First-principles data

Mg₂RuInGa₂ [C2/m] by r2SCAN+rVV10 (remark: doubtful: the cell and its end members may not have kept one structure) → ΔE_mix vs. R3̄m Mg₂RuGa₃ and R3̄m Mg₂RuIn₃ 23.57 meV atom⁻¹